Formula	Symmetry	System	Method	Remark	Result
rhombohedral HfCr2C2	R-3m	-	MACE-MPA-0 (machine-learned potential)	-	elastic tensor component C44 63.68 GPa; isotropic Poisson ratio (VRH) 0.288; longitudinal sound speed in the polycrystalline material 5.996 km/s; S-wave velocity of the polycrystalline material 3.272 km/s; Debye characteristic temperature from elastic data 489.5 K
V2C	P-3m1	-	PBEsol+DMFT	-	maximum dynamically screened moment of a d shell in the paramagnetic state 0.059 Bohr magnetons; max. d-shell μ_inst 1.771 Bohr magnetons; quasiparticle mass enhancement 1.202
monoclinic Au2ClF3	C2	+5.4% shear, axes [001] and [010]	rev-vdW-DF2	doubtful: the gap is so narrow that the bands may be crossed or inverted	computed minimum direct energy gap 0.279 eV
tetragonal Pt5PbP	P4/mmm	ε_biax = +1.2% in the (110) plane	HSEsol+SOC	-	D(E) averaged from about 0.2 eV below to about 0.2 eV above EF 0.294 states/eV per atom
Au5Sn	R32	-4.5% biaxial strain in the (11-20) plane, other dimensions held	r2SCAN	doubtful	energy difference ΔE with respect to the unstrained lattice 77.77 meV atom⁻¹
monoclinic SnCd3S4	Pm	-	HSE06	-	computed minimum direct energy gap 2.216 eV; median of the optical transition energies 5.964 eV
orthorhombic In3AlAs2Sb2	Pmm2	-	PBEsol	without LO-TO splitting	ω_max(Γ) 318 cm^-1
trigonal MgBe2Zn3Te6	P3m1	-	r2SCAN	-	formation energy -0.6 eV/atom
cubic Bi2Si2O7	Fd-3m	-	TM	-	volume per atom 11 Å3/atom
orthorhombic Rh5Cu2	Immm	-1.2% strain applied along the [001] axis	PBEsol	-	volume per atom 13 Å3/atom
orthorhombic Pd3Cu3Au2	Cmmm	ε_biax = +2% in the (001) plane	r2SCAN	-	D(E) averaged from about 0.2 eV below to about 0.2 eV above EF 0.403 states/eV per atom; energy difference ΔE with respect to the unstrained lattice 4.354 meV atom⁻¹; average in-plane stress (σxx + σyy)/2 (tensile > 0) 2.133 GPa
C12H11Cl3CoN6	P-1	-	OFR2	-	maximum local spin moment 2.473 Bohr magnetons
CdHgZn2Te4	Pm	+2.4% biaxial strain in the (001) plane, other dimensions held	HSE06	-	computed energy gap 1.0 eV
rhombohedral B5P2As2Sb	R3m	-	PET-OMAD-S (machine-learned potential)	-	elastic tensor component C44 89.99 GPa; isotropic Poisson ratio (VRH) 0.200; HV (empirical estimate) 15.32 GPa; longitudinal sound speed in the polycrystalline material 7.559 km/s; S-wave velocity of the polycrystalline material 4.627 km/s; Debye characteristic temperature from elastic data 637.5 K
MoSi2-type Ti2Pd	-	+0.75% shear, axes [100] and [001]	PET-OMAD-S (machine-learned potential)	-	energy difference ΔE with respect to the unstrained lattice 0.248 meV atom⁻¹; τ_shear 0.662 GPa
trigonal Nb2Re2S5Te3	P3m1	ε_biax = -1% in the (0001) plane	PBEsol+DMFT	-	maximum dynamically screened moment of a d shell in the paramagnetic state 0.221 Bohr magnetons; max. d-shell μ_inst 1.693 Bohr magnetons; quasiparticle mass enhancement 1.060
AgSnBi	I4mm	-	rVV10	doubtful	mean carrier speed at the Fermi energy 8.159 10⁵ m/s
trigonal W2Mo2CrN5	P3m1	14% unlike-species pairs, P3m1 ordering	PET-OMat-S (machine-learned potential)	-	formation energy -0.4 eV/atom
tetragonal strontium hafnium oxide	I4/mcm	+1.5% strain applied along the [110] axis	LDA	-	energy difference ΔE with respect to the unstrained lattice 2.664 meV atom⁻¹; stress along the uniaxial loading direction (positive for tension) 4.298 GPa
monoclinic Au7Al3	C2/m	-	HSE06	-	volume per atom 17 Å3/atom
orthorhombic Ti3NbMn4	Pmmm	+6.75% shear, axes [010] and [100]	r2SCAN	-	avg. NN distance rNN 2.506 Å; shortest bond length from Mn to its first coordination sphere 2.506 Å; distance from manganese to the furthest atom in its first coordination sphere 2.671 Å
orthorhombic C3H20N4Se10	Fmm2	-	LDA	doubtful	hole effective mass (harmonic mean over directions) 2.874 m0
cinnabar-type mercury monoxide	-	+2% strain applied along the [11-20] axis	rev-vdW-DF2	doubtful	hole effective mass (harmonic mean over directions) 1.625 m0
Ta2VO6	P42/mnm	+3% biaxial strain in the (001) plane	PBEsol+SOC	not the ground state	net magnetic moment μ 0.3 Bohr magnetons per atom